## alpha-Al2O3 (R-3c), N on O's site next to interstitial Cu, charge +2, spin 1, about C1 symmetry, nucleus: Al with 5 O at 1.81 to 2.03 Å, 1 N at 1.95 Å and 1 Cu at 2.26 Å, 2.26 Å from the atom with the most spin
DD-PBE0 on HSE06 geometries results
²⁷Al quadrupolar coupling constant: -6.85 MHz
integrated spin magnetization in the atom's Voronoi volume: -0.006 electrons

## AlN, nearest-neighbor Ti_{Al}–Si_{Al} pair, charge -1, spin 3/2, about C1 symmetry, nucleus: Al with 4 N at 1.85 to 1.91 Å, 5.24 Å from the atom with the most spin
r2SCAN on HSE06 geometries results
²⁷Al quadrupolar coupling constant: -3.20 MHz
integrated spin magnetization in the atom's Voronoi volume: 0.017 electrons